Simulation summary

Task: estimate the PBEsol result for AlLa2Si (space group Amm2, No. 38).
Answer: lowest optical phonon at the zone centre (negative if imaginary) 89.93 cm⁻¹

Q: What does SevenNet-0 (machine-learned potential) give for Hf6C3N2O (space group C2/m, No. 12)?
A: The lowest optical phonon at the zone centre (negative if imaginary) is 86.76 cm⁻¹.